Calculated properties

Compound  Symmetry  Method  G [GPa]  Modulus of elasticity in tension [GPa]
Ag11V12O36  Cm, monoclinic  r2SCAN  16  44